Formula, Space group, System, Functional, Remark, Result, measured
2H-SnS2, P-3m1, "-3.6% uniaxial strain along [1-100], other dimensions held", PBE+D3(BJ), -, "frequency of the lowest Γ-point optical mode (negative values denote imaginary frequencies) 200.7 cm^-1; orientationally averaged electronic relative permittivity εr,∞ 8.223", "unstrained SnS2 (P-3m1): electronic permittivity 7.6 (in the basal plane, infrared reflectivity)"
BaAlGe, "P6̄m2, no. 187", -, DFT-PBE, without LO-TO splitting, maximum zone-center phonon frequency (no LO-TO splitting) 328 cm^-1, -